SnGe$_5$Se$_3$Te$_3$ in Cm, Sb on the Se site (next to 6 Ge), site fraction 1/9 / r2SCAN / lattice constant a 14.76 Å / lattice constant b 4.071 Å / lattice constant c 12.13 Å / mean distance from the doped site to its 6 nearest neighbours 2.922 Å / change in volume per atom -0.992 %